Pt2S2SeTe in P3m1, No. 156 | LDA (VWN) | density of states within about 0.4 eV of the Fermi energy: 0.267 states/eV per atom